{"compound": "CuAu₄", "space_group": "C2/m", "method": "r2SCAN meta-GGA", "reflectivity (450 nm) [%]": 49, "reflectivity (550 nm) [%]": 62, "reflectivity (633 nm) [%]": 74, "reflectivity (650 nm) [%]": 78}